Calculated properties

r²SCAN+rVV10 predicts that the etch step (*Si)2(*SiH)SiH + HF(g) + NH3(g) → (*Si)2(*SiH)SiF + H2(g) + NH3(g) (HF replacing H, with NH3 as the proton's relay) on H-terminated Si(100)-(2×1), one H per dimer atom (1.18 nm^2 surface supercell) has a zero-point correction to the co-adsorption energy of both molecules before reaction of 0.16 eV and a zero-point correction to the reaction energy (from the separated reactants to the separated products) of -0.12 eV.

CCSD(T)//ωB97X-D3(BJ) gives the gas-phase dissociation InH(OH2) → In(OH2) + H (remark: not checked against measurements) a bond dissociation energy at 0 K of 2.60 eV.

r²SCAN+rVV10//rev-vdW-DF2 gives MoH2Cp adsorbed on Mo/Si-terminated tetragonal MoSi2(110) (remark: the same calculation in rev-vdW-DF2 missed its lab check) a formation energy (against Mo(s), CH4(g) and H2(g)) of 4.36 eV.

r²SCAN with HSE06 band edges gives Bi on C's site in 3C-SiC in F-43m (remark: spin-orbit coupling matters here, and is left out; this method missed its lab check) a transition level above valence band (+2/+1) of 0.34 eV and a transition level below conduction band (+2/+1) of 1.89 eV.

binary-encounter-Bethe (BEB) theory on Hartree-Fock orbitals with an ωB97M-V threshold predicts that gaseous AsH2(OMe) (name: methoxyarsine) (remark: not checked against measurements) has a total electron-impact ionization cross section at 12 eV of 0.304 Å², a total electron-impact ionization cross section at 15 eV of 1.21 Å², a total electron-impact ionization cross section at 20 eV of 3.04 Å², a total electron-impact ionization cross section at 30 eV of 5.81 Å², a total electron-impact ionization cross section at 50 eV of 8.06 Å² and a total electron-impact ionization cross section at 70 eV of 8.53 Å².

DFT-HSE06 predicts that a Si dangling bond (backed by three O) with B in place of the Si near the interface of SiO2 on Si(001) (3.1 Å into the amorphous SiO2 from interface 1) (remark: one site in one model) has a net spin moment (charge state 0) of 0.00 μB, a length of the B atom's shortest bond, to O (charge state 0) of 1.364 Å and an intrinsic atomic orbital (IAO) charge of the B atom (charge state 0) of 0.73 e.

r²SCAN+rVV10 on rescaled r²SCAN geometries gives F bound to the Ti vacancy in TiN in Fm-3m, no. 225 (F neighboring 3 Ti and 4 N, vacancy creation included, reference states: F2(g) for added F, elemental titanium for removed Ti) (remark: not checked against measurements) a solution energy (without zero-point energy) of 3.53 eV and a solution energy (with zero-point energy from r2SCAN) of 3.57 eV.

one-shot HSE06 on r²SCAN+rVV10 orbitals and geometries gives a free-standing (100) slab of tetragonal (P42/nmc) HfO2 with 5 cation layers (indices in the a, b, c = 3.6, 3.6, 5.2 Å setting, adsorbate-free) (remark: not checked against measurements; the k-mesh can miss a band edge) an electron affinity (from the bulk band edge, mean of both faces) of 0.55 eV.

HSE06-D3//r²SCAN+rVV10 gives SiH3(NMe2) adsorbed on fluorinated bixbyite Y2O3(111), with 3.1 bridging F per nm² (undissociated, 0.52 molecules/nm²) (remark: not checked against measurements) an adsorption energy (negative if bound) of -1.66 eV.

DD-RSH-CAM predicts that Cr substituting for Al (CrAl) in ordered In0.75Al0.25As in P-43m, no. 215 (ordered alloy) (remark: this method missed its lab check on levels) has a zero phonon line (electron capture at charge 0) of 0.78 eV, a relaxation energy (electron capture at charge 0) of 0.19 eV, a mean phonon energy (electron capture at charge 0) of 22 meV, a lower bound on the Huang Rhys factor (electron capture at charge 0) of 8.8, a classical barrier to nonradiative capture (electron capture at charge 0) of 0.44 eV and an emission peak if radiative (electron capture at charge 0) of 0.59 eV.

r²SCAN+rVV10 predicts that wurtzite-structure AlN with 33.3% of its cation sites occupied by Sc ((0001) layer biaxially strained by +3%, one Al32Sc16N48 quasirandom cell, no configurational averaging) has an effective coordination number of Al of 4.0, a mean bond length of Al of 1.926 Å, an effective coordination number of Sc of 4.2, a mean bond length of Sc of 2.109 Å, an effective coordination number of N of 3.8 and a mean bond length of N of 1.969 Å.

DFT-r2SCAN predicts that an In atom (bonded to 4 O; 3.31 Å from the defect) at an O vacancy holding one H (charge +1; as H on metal; the missing O was bonded to 4 In; nearest metals In at 2.0 Å, In at 2.3 Å, In at 2.6 Å, In at 2.6 Å and In at 3.5 Å) in amorphous In-Ga-Zn oxide (In:Ga:Zn = 4:1:1) (remark: not checked against measurements; a learned potential made the glass; without the cell's charged background, about 0.2 eV higher per unit of positive charge; with the core hole its sign may differ) has an initial-state In 1s binding-energy shift (relative to its element's mean in the defect-free film) of -0.22 eV and an initial-state In 1s binding-energy shift (relative to the same atom without the defect) of 0.04 eV.

r²SCAN+rVV10 gives a C atom (bonded to 3 H and C) of intact adsorbed (1,3-cyclohexadiene)(methylcyclopentadienyl)iridium on bare Ir(111) (coverage 0.98 per nm²) (remark: partly dissociated, with a bond stretched by over 18%) a shortest bond length C-H of 1.09 Å, a longest bond length C-H of 1.10 Å, a bond length C-C of 1.49 Å and a height above the adsorbate-free surface's top heavy atom of 3.0 Å.

ωB97M-V//ωB97X-D3(BJ) gives the gas-phase dissociation InMe(OH)2⁻ → In(OH)2 + CH3⁻ (remark: not checked against measurements) a dissociation energy at 0 K of 3.40 eV.

rev-vdW-DF2 gives Cu(111) with adsorbed AlCl3 and no other surface species or termination layer (undissociated, 1.14 molecules/nm²) a shortest bond from adsorbate Al to surface Cu of 2.50 Å.

LAK on r²SCAN geometries gives an O atom (neighbours Ga at 1.86 Å (which has 4 O), Zn at 2.04 Å (4 O), In at 2.13 Å (4 O), In at 2.46 Å (6 O); 2.4 Å from the defect) at an O vacancy holding one H (charge +1; as H on metal; the missing O was bonded to 1 In, 1 Ga and 2 Zn; nearest metals Zn at 2.0 Å, Zn at 2.0 Å, In at 2.2 Å, Ga at 2.5 Å and Zn at 3.4 Å) in a-InGaZnO (In:Ga:Zn = 1:1:2) (remark: such values missed their lab check; a learned potential made the glass) a quadrupole coupling C_Q of ¹⁷O of 3.99 MHz and a field-gradient asymmetry η of 0.12.

PBEsol on HSE06 geometries predicts that the vacancy–Al complex (VO–AlTi) in rutile TiO2 (charge 0, spin 1/2, about C1 symmetry, nucleus: Ti with 6 O at 1.91 to 2.01 Å, 3.54 Å from the atom with the most spin) (remark: hardly checked against measurements for such a metal; much of the isotropic part may be the PAW potential's error; the orbital term is left out, and may be large) has an isotropic ⁴⁷Ti hyperfine coupling a of -1.19 MHz.

optB86b-vdW predicts that a bilayer of H-WSTe (S-W-Te from the bottom) on MoSe2 in AbA BaB stacking (sites lettered from the bottom, anions in capitals, strained to a common lattice) (remark: not checked against measurements) has an electrostatic potential step (vacuum above minus below) of 1384.8 mV, an interlayer shear mode of rigid layers of 15.4 cm-1 and an interlayer breathing mode of rigid layers of 29.0 cm-1.

r²SCAN+rVV10 predicts that the reaction Zr(acac)* + F* + Sn(acac)2(g) → Zr(acac)2* + SnF(acac)(g) at a top Zr atom (originally bonded to 6 F) on β-ZrF4 (-111) surface (1.80 nm^2 surface supercell) (remark: not checked against measurements) has a reaction energy of the ligand's uptake of -0.22 eV.

B3LYP-D4/C-PCM with no outer waters predicts that the aqueous species NbO(O2)2(H2O)2⁻ (roughly pentagonal bipyramidal, singlet, ligand bound by 4 O; ligand, in any protonation state: peroxide) has a O-H bond length of the most positive H of 0.972 Å, a zero-point energy of 163.6 kJ/mol and a coordination number of Nb of 7.

PBE0-D3(BJ)//ωB97X-D3(BJ) predicts that the gas-phase reaction Si(OCH3)3(CH2CH2CH3) + SiH(OSiH3)3 → SiH(OCH3)2(CH2CH2CH3) + Si(OCH3)(OSiH3)3 (second reactant: a molecular model of a hydride; surface modeled: silica) (remark: not checked against measurements) has a reaction enthalpy at 298 K of 0.5 kJ/mol.

DFT (LDA) gives wurtzite-structure ZnO with 8.33% of its cation sites occupied by Mg (fully relaxed, single Zn44Mg4O48 SQS, single domain) (remark: the same calculation in r2SCAN+rVV10 missed its lab check) a piezoelectric constant d33 of 12.2 pm/V, a piezoelectric constant d31 of -6.1 pm/V, a piezoelectric constant d15 of -13.6 pm/V and a piezoelectric constant d33,f of a clamped film (along c) of 5.79 pm/V.

ωB97X-D3(BJ) predicts that the abstraction reaction TaCl5 + SiH3 → TaCl4 + SiH3Cl in the gas phase has a Ta-Cl distance (reacting bond in the first reactant) of 2.27 Å, a Ta-Cl Mayer bond order (reacting bond in the first reactant) of 1.22 and a Hirshfeld charge on the Ta in the first reactant of 0.61 e.

harmonic transition-state theory on rev-vdW-DF2 predicts that W(CO)4* → W(CO)3* + CO* on W(110) (remark: this method missed its lab check on barriers; the barrier may be far too high, as the path may not begin at the reactant's lowest pose) has a log10 of the forward rate constant in s⁻¹ (200 °C) of 6.0, a log10 of the forward rate constant in s⁻¹ (300 °C) of 7.2, a log10 of the forward rate constant in s⁻¹ (400 °C) of 8.0 and a log10 of the backward rate constant in s⁻¹ (300 °C, per site at unit coverages) of 7.8.

PBEsol on r²SCAN+rVV10 geometries gives a freestanding Hf0.5Zr0.5O2 membrane with (111) faces and 5 cation layers, derived from the polar oIII polymorph (Pca2_1) (polar axis: c, ordering: alternate Hf/Zr planes, surface substitution: O → 2 F, count on each face: 4 per 45 Å² cell) (remark: not checked against measurements; includes the effect of the field from its faces' net charge) an excess energy per surface area (mean of both faces, relative to the crystal and free HF and H2O at 0 K) of -0.731 J/m², an energy relative to the bulk monoclinic (P21/c) phase and free HF and H2O at 0 K of -152.0 meV per cation and an energy change from the bare film (per O replaced by 2 F, taking up HF and giving off H2O, negative if favorable) of -1.474 eV.

DFT-r2SCAN predicts that an O atom (neighbours Ga at 1.94 Å (which has 4 O), Ga at 2.04 Å (5 O), In at 2.05 Å (3 O); 3.24 Å from the defect) at an O vacancy holding one H (charge 0; as H on metal; the missing O was bonded to 3 Ga; nearest metals Ga at 1.8 Å, In at 2.0 Å, Ga at 2.7 Å, Ga at 3.3 Å and Ga at 3.4 Å) in amorphous indium gallium oxide with an atomic In:Ga ratio of 1:1 (remark: not checked against measurements; a learned potential made the glass; this form is never the stable one in HSE06) has an isotropic ¹⁷O hyperfine coupling of -18.8 MHz, a principal ¹⁷O hyperfine value (smallest in size) of -8.7 MHz, a principal ¹⁷O hyperfine value (middle in size) of -9.1 MHz and a principal ¹⁷O hyperfine value (largest in size) of -38.5 MHz.

PBE0-D3(BJ)//ωB97X-D3(BJ) predicts that the gas-phase dissociation IrCp(CO)(NMe3) → IrCp(CO) + NMe3 (remark: not checked against measurements; a ground state's spin is unsure) has a bond dissociation energy at 0 K of 1.67 eV.

ωB97M-V/SMD//B3LYP-D4 with no outer waters predicts that the aqueous conversion of [Cu(C2H3N)(H2O)5]²⁺ (octahedral, doublet, ligand bound by 1 N) to [Cu(C2H3N)(H2O)4]²⁺ (square pyramidal, doublet, ligand bound by 1 N) (balanced by liquid water; ligand, in any protonation state: acetonitrile) (remark: not checked against measurements) has a standard Gibbs energy change at 25 °C of 5.8 kJ/mol.

HSE06 on r²SCAN+rVV10 geometries predicts that Hf0.5Zr0.5O2:C (Pca2₁, C on 3.12% of cation sites) (stress-free, single Zr16Hf15CO64 special quasirandom structure, lowest-barrier path found without constraints for polarization reversal in 32 formula units) (remark: not checked against measurements) has a switching barrier of 62.5 meV per formula unit.

r²SCAN+rVV10 gives a zero-bias junction of FE Hf0.5Zr0.5O2(001) (Pca2_1) with Ti-terminated TiN(111) on both sides (8 cation planes thick, ordered alloy, rock-salt TiN strained to fit the film, abrupt single-domain model, polarization counted from cubic fluorite, with 1 O removed for each outermost cation at its top interface, polarized toward the top interface, planes counted from the interface that the polarization points away from) (remark: not checked against measurements) a density of states at the Fermi level in cation plane 1 of 0.22 per eV per cation, a density of states at the Fermi level in cation plane 2 of 0.015 per eV per cation, a density of states at the Fermi level in cation plane 3 of 0.0028 per eV per cation, a density of states at the Fermi level in cation plane 4 of 0.0028 per eV per cation, a density of states at the Fermi level in cation plane 5 of 0.015 per eV per cation and a density of states at the Fermi level in cation plane 6 of 0.14 per eV per cation.

DFT-r2SCAN predicts that a Ga atom (bonded to 4 O; to 5 O without the defect; 2.34 Å from the defect) at an O vacancy holding one H (charge -1; as H on metal; the missing O was bonded to 2 In and 2 Ga; nearest metals Ga at 1.8 Å, Ga at 2.3 Å, In at 2.5 Å, Zn at 3.4 Å and In at 3.5 Å) in amorphous InGaZnO4 cooled from the melt at 270 K/ps (remark: not checked against measurements; a learned potential made the glass; the structure isn't a minimum in HSE06; it may ionize in a larger cell; metals trap two of the electrons, and in HSE06 such forms are almost never as stable as charge +1; includes a lasting rearrangement of the glass; without the cell's charged background, about 0.2 eV higher per unit of positive charge; with the core hole its sign may differ) has an initial-state Ga 1s binding-energy shift (relative to its element's mean in the defect-free film) of 0.08 eV and an initial-state Ga 1s binding-energy shift (relative to the same atom without the defect) of -0.21 eV.

HSE06 (partly with r²SCAN force constants) + T-matrix and Boltzmann transport gives a vacancy on O's site in β-Ga2O3 in C2/m (fourfold O site, neutral, 1e20 defects/cm³, averaged over directions) (remark: the same calculation in r2SCAN missed its lab check; probably a little high, from the phonon mesh; a lower structure may have been missed; this charge state may not be the stable one) a reduction of the lattice thermal conductivity at 300 K of 16 % and an added thermal resistivity at 300 K of 12 m K/kW.